Computed values

Si3≡Si• dangling bond near the Si2N2O/Si(001) interface, 1.0 Å into the Si from interface 2, total charge 0, reaction: Si• + H2O → Si-OH + H / RPBE (remark: one path at one site in one model; the bonds that change differ from those named; the released atom ends up bonded, not free; not checked against measurements) / energy at the top of the minimum-energy path relative to the unreacted neutral dangling bond and isolated H2O 1.77 eV / EFS − E(DB⁰) − E(H2O, gas) 0.75 eV